Simulation summary

Task: estimate the DFT (LDA) result for TiRu2NiSi2 (space group P4mm).
Answer: theoretical E_gap 0.00 eV

Task: estimate the hybrid DFT (HSE06) result for Ti3In (space group Pmmn).
Answer: theoretical E_gap 0.00 eV

Task: estimate the DFT-PBEsol result for BiAs3Se3O4 (space group Amm2).
Answer: theoretical E_gap 0.00 eV

Task: estimate the DFT (LDA) result for Ca2PtAu (space group Amm2).
Answer: theoretical E_gap 0.00 eV

Task: estimate the hybrid DFT (HSE06) result for Ba3Sr2In4(10-11) (space group P-3m1) (13.8 Å film).
Answer: theoretical E_gap 0.00 eV

Q: What does hybrid DFT (HSE06) give for Sc5Rh4Sn(110) (space group P4/mmm) (6.7 Å film)?
A: The theoretical E_gap is 0.00 eV.

Task: estimate the DFT-PBEsol result for the (110) surface of UAu2Al2 (space group Cmme) (8.5 Å film) (remark: not the ground state).
Answer: theoretical E_gap 0.00 eV

Task: estimate the DFT (r2SCAN) result for IrNi5(010) (space group Amm2) (5.1 Å film).
Answer: theoretical E_gap 0.00 eV

Task: estimate the hybrid DFT (HSE06) result for Rb2CuVS4(010) (space group Fddd) (16.6 Å film).
Answer: theoretical E_gap 1.66 eV

Task: estimate the r²SCAN0 result for La3BiIn4O12 (space group Pm).
Answer: theoretical E_gap 5.31 eV

Q: What does DFT-PBEsol give for the (010) surface of Sc6Se2S3 (space group C2/m) (5.5 Å film)?
A: The theoretical E_gap is 0.00 eV.

Q: What does hybrid DFT (HSE06) give for the (11-20) surface of MgPbSe2 (space group R3m) (8.0 Å film)?
A: The theoretical E_gap is 2.35 eV.

Q: What does HISS give for Sr2CoTcO6(100) (space group I4/m) (10.9 Å film) (remark: not the ground state)?
A: The theoretical E_gap is 2.24 eV.

Q: What does SCAN+rVV10 give for Sr2SiO4 (space group P21/m)?
A: The theoretical E_gap is 5.06 eV.

Task: estimate the HISS result for Cd3S2Te(10-10) (space group P63mc) (7.4 Å film).
Answer: theoretical E_gap 2.02 eV

Q: What does vdW-DF-cx give for Ti2MoCr3 (space group P4/mmm)?
A: The theoretical E_gap is 0.00 eV.